Calculated properties

Task: estimate the GGA-PBEsol result for CaMn2C2 (Fddd).
Answer: formation energy -0.20 eV per atom

Q: What does r²SCAN+SOC give for the (001) facet of BaCuSe2 (P4/nmm) (9.4 Å film)?
A: The surface energy is 0.29 J/m².

Task: estimate the GGA-PBEsol result for Li substituting for Au in Au2Ag7Sn3 (Amm2) (1 in 6).
Answer: lattice constant a 9.440 Å, lattice constant b 3.032 Å, lattice constant c 15.74 Å, mean distance from the doped site to its 12 nearest neighbours 2.979 Å and change in volume per atom -0.120 %

Task: estimate the r²SCAN result for a Sn_{Si} center in stannite Cu2ZnSiTe4 (1 in 4).
Answer: substitution energy -0.24 eV